[PW91] ordered Sn0.5Si0.5O2 (space group #113), (100) face, film 8.9 angstroms in thickness (remark: doubtful: it includes the strain energy of another functional's geometry): surface energy = 0.80 J/m^2